Computed values

Within HSE, MgBaTe$_{2}$ (Pnma) is found to have a computed minimum direct band gap of 2.34 eV and a computed SOC-corrected band gap of 2.13 eV. Within r²SCAN+rVV10, Sr$_{3}$Na$_{2}$O$_{4}$ (R$\bar{3}$m) is found to have a bulk elastic modulus of 82 GPa. Bi$_{4}$Pt$_{3}$Pd (P$\bar{3}$m1) was studied in GGA-PBEsol, where its net magnetic moment μ equals 0.0 μ_B/atom. Within r²SCAN, Hf$_{2}$ScN (R3m) is found to have a bulk elastic modulus of 136 GPa. BaSrTi$_{2}$O$_{6}$ (BST 50/50) (C2/c) was studied in HSE, where its average volume per atom equals 17 Å^3/atom. Within r²SCAN, a neutral O vacancy in Mn2GaO6 (P42/mnm) (O-rich) is found to have a formation energy of 0.4 eV. Within r²SCAN+rVV10, CuBF$_{6}$ (C2/m) is found to have a bulk elastic modulus of 30 GPa. Within r²SCAN, Ga$_{2}$PtSc (Cmcm) is found to have an average volume per atom of 17 Å^3/atom. Within GGA-PBEsol, Ti$_{4}$Ag$_{2}$O$_{9}$ (P$\bar{1}$) is found to have a shear modulus of 33 GPa and a Young modulus of 86 GPa. Within r²SCAN, Ir$_{4}$Th$_{3}$Si$_{4}$ (Immm) is found to have an enthalpy of formation of -1.2 eV atom⁻¹. Within r²SCAN+rVV10, AlPtF$_{7}$ (P2$_{1}$/c) is found to have an average volume per atom of 11 Å^3/atom. Bi$_{2}$AgTe$_{4}$ (P$\bar{3}$m1) was studied in r²SCAN+rVV10, where its crystal density equals 7.54 g/cm³, its energy above the convex hull of competing phases equals 41 meV per atom, its atomization energy per atom equals 2.78 eV atom⁻¹ and its electronic DOS g(E$_{F}$) equals 0.38 per eV per atom. Within r²SCAN+rVV10, GeSi$_{2}$O$_{6}$ (Pnma) is found to have an electron DOS mass of 0.45 m_e, a hole density-of-states effective mass of 2.98 m_e, a minimum CB to CB+1 separation ΔE$_{min}$ around the CBM of 0.05 eV, an electron effective mass in the lightest direction of 0.37 m_e, an electron effective mass in the heaviest direction of 0.51 m_e and an absolute CBM offset between spin channels of 0.00 eV. Within r²SCAN, the (0001) surface of Cu4S3 (R-3m) is found to have a work function φ of 5.4 eV. A C-on-N substitution (C$_{N}$) in Al$_{2}$GaScN$_{4}$ (Cmc2$_{1}$) was studied in the study of a defect (r²SCAN, along one configuration coordinate), where its room-temperature linewidth of the acceptor emission band equals 0.54 eV and its HR factor of the defect equals 9.6. Ca$_{2}$Li$_{3}$PN$_{4}$ (P2$_{1}$/m) was studied in r²SCAN, where its enthalpy of formation equals -1.1 eV atom⁻¹. Within r²SCAN, Ru$_{4}$YBaAs$_{4}$ (P4/mmm) is found to have a crystal density of 7.91 g/cm³, an energy above the convex hull of competing phases of 46 meV per atom, an atomization energy per atom of 5.07 eV atom⁻¹ and an electronic DOS g(E$_{F}$) of 0.47 per eV per atom. Within r²SCAN, a (112)-oriented NiLaGe surface (I4$_{1}$md) is found to have a CH$_{4}$ adsorption energy ΔE$_{ads}$ in the molecular state from r2SCAN of -0.18 eV. Within HSE, hexagonal Al3NdC3 (P6_3/mmc) (remark: 4f levels left out) is found to have a computed VBM–CBM gap of 0.0 eV. Within r²SCAN+rVV10, without spin-orbit coupling, over all directions, ilmenite-type ZnGeO3 (R-3) is found to have a m$_{e}$* of 0.26 m_e. The neutral Al vacancy (V$_{Al}$) in AlTe (aluminium monotelluride) (P6$_{3}$/mmc) (Al-rich growth conditions) was studied in r²SCAN+rVV10, where its formation energy equals 1.8 eV. Within r²SCAN, Ti$_{7}$N$_{8}$ (P$\bar{4}$3m) is found to have a bulk elastic modulus of 254 GPa. Within GGA-PBEsol, NbHfN$_{2}$ (R$\bar{3}$m) is found to have a shear modulus of 185 GPa and a Young modulus of 464 GPa. Within r²SCAN+D4, ThAgYTe$_{4}$ (P31m) is found to have a computed minimum direct band gap of 1.87 eV.